DFT results

Cs3K (Fm-3m) | PET-OMAD-S (machine-learned potential) | ΔH_mix from the Im-3m end members Cs and K: -1.643 meV atom⁻¹